First-principles data

m-hafnia, Mo(i), M_tot = 1 μ_B at q = +3, M_tot = 2 μ_B at q = +2, metastable state at q = +3 by DD-r²SCAN (remark: the host also self-traps holes; such values missed their lab check) => vertical emission energy if radiative (hole capture at charge +2) 1.95 eV, vertical photoionization energy (hole release from charge +3) 3.92 eV